Ba1 Na2 Se4 Si1 (space group I-42m) by AM05 => conduction-band effective mass 0.23 mₑ
Ga1 In1 La2 O6 (space group P21/c) by GGA-PBEsol => conduction-band effective mass 0.51 mₑ
Br2 Li1 Rb1 (space group Immm) by r²SCAN => conduction-band effective mass 0.39 mₑ
Ag1 La1 Se1 Te1 (space group R-3m) by r²SCAN => conduction-band effective mass 0.67 mₑ
Ag1 B1 O2 (space group C2/c) by r²SCAN => conduction-band effective mass 0.69 mₑ
Ca1 F12 Sb2 (space group P-1) by LDA => conduction-band effective mass 0.86 mₑ
MoReS4 (space group Pm), sheet, 2 layers by r2SCAN+D3(BJ) (remark: doubtful) => conduction-band effective mass 1.12 mₑ
Li3 Na1 O4 (space group Cm) by TASK => conduction-band effective mass 1.49 mₑ
Ca6 Ge1 N6 Si1 (space group R3) by r²SCAN => conduction-band effective mass 1.11 mₑ
B3 Br1 Cl2 O9 Sn6 (space group R3) by HSE => conduction-band effective mass 0.91 mₑ
In4 P4 S1 Zn1 (space group R3m) by SCAN+rVV10 => conduction-band effective mass 0.09 mₑ
Hg4 Mg2 S5 Se1 (space group P1) by GGA-PBEsol => conduction-band effective mass 0.05 mₑ
Bi1 Sb4 Sc3 Se6 Te6 (space group Pm) by rev-vdW-DF2 => conduction-band effective mass 0.23 mₑ
Al1 Ga2 In2 N7 Sc2 (space group Cm) by r²SCAN => conduction-band effective mass 0.23 mₑ
Be1 Cd1 P4 Si1 Sn1 (space group I-4) by HSE => conduction-band effective mass 0.30 mₑ
Bi3 S2 Sb3 Te7 (space group P1), isolated sheet, N = 2 layers by r2SCAN+D4 => conduction-band effective mass 0.24 mₑ
Al2 In3 N6 Sc1 (space group P31m) by GGA-PBEsol => conduction-band effective mass 0.19 mₑ
ZrS2 (space group R-3m), sheet, 5 layers by r2SCAN+D3(BJ) => conduction-band effective mass 0.51 mₑ
Cd5 S2 Se3 Te1 Zn1 (space group Pm) by r²SCAN => conduction-band effective mass 0.11 mₑ
Sc2Te3 (space group R-3c) by r²SCAN (remark: doubtful) => conduction-band effective mass 0.75 mₑ
K1 N2 Ta1 (space group I-42d) by sX-LDA => conduction-band effective mass 0.51 mₑ
Pb4S2SeTe (space group R-3m) by SOGGA => conduction-band effective mass 0.13 mₑ
F2 Hf1 O6 P2 (space group P-3m1) by SCAN+rVV10 => conduction-band effective mass 0.92 mₑ
Sb2SeTe2 (space group C2/m) by r2SCAN+D3(BJ) (remark: doubtful: the gap is so narrow that the bands may be inverted) => conduction-band effective mass 0.12 mₑ
O3 Sn2 (space group R-3) by rVV10 => conduction-band effective mass 1.20 mₑ
O4 Sn3 Zn1 (space group Amm2), isolated sheet, N = 2 layers by HISS => conduction-band effective mass 0.64 mₑ
YAgSnTe3 (space group P21/m) by vdW-DF2 => conduction-band effective mass 0.27 mₑ
Ga2 Ge1 S1 (space group I-42d) by optB88-vdW (remark: doubtful: the gap is so narrow that the bands may be inverted) => conduction-band effective mass 0.02 mₑ
Br2 O2 Pb4 S1 (space group C2/m), isolated sheet, 1-layer-thick film by r²SCAN => conduction-band effective mass 0.35 mₑ
Br4 Cs2 Mg1 (space group I4/mmm) by r2SCAN+SOC => conduction-band effective mass 0.38 mₑ
Ga2Te5 (space group I4/m) by r²SCAN => conduction-band effective mass 0.21 mₑ
SnZrBr6 (space group C2/m), sheet, 2 layers by HISS+SOC (remark: doubtful) => conduction-band effective mass 0.60 mₑ